Computed values

formula  system  method  remark  nuclear quadrupole coupling constant C_Q of ¹⁷O [MHz]  η$_{Q}$
non-crystalline In-Zn oxide of metal composition In:Zn = 1:2  O atom (neighbours Zn at 2.02 Å (which has 4 O), In at 2.12 Å (5 O), Zn at 2.16 Å (5 O), In at 2.19 Å (4 O); 2.85 Å from the defect) at an O vacancy (charge 0; the missing O was bonded to 2 In and 1 Zn; nearest metals Zn at 1.6 Å, In at 1.7 Å, In at 1.8 Å, In at 3.3 Å and Zn at 3.6 Å)  LAK on r2SCAN geometries  such values missed their lab check; a learned potential made the glass  2.97  0.15